Within GGA-PBEsol, tetragonal CdHgSe<sub>2</sub> (P-4m2) (remark: doubtful: two programs disagree under PBEsol) is found to have a mean lattice thermal conductivity at 300 K of 1.727 W/(m K), a lattice thermal conductivity across the c axis at 300 K of 1.824 W/(m K), a lattice thermal conductivity along the c axis at 300 K of 1.533 W/(m K) and a mean lattice thermal conductivity at 300 K with a single isotope of each element of 1.739 W/(m K).

cubic NiSc (Pm-3m) was studied in r2SCAN meta-GGA, where its density of states within about 0.4 eV of the Fermi level equals 0.653 states/eV per atom and its highest zone-centre vibration of the computed cell equals 260.0 cm⁻¹.

hexagonal LaAg<sub>2</sub>Al<sub>3</sub> (P6/mmm) was studied in HSE06 hybrid DFT, where its lowest optical phonon at the zone centre (negative if imaginary) equals 90.61 cm⁻¹.

Ba2GaNbO6 (Fm-3m) (+3% biaxial strain in the (111) plane) was studied in r²SCAN+D3(BJ)-ATM, where its static dielectric constant equals 57.1.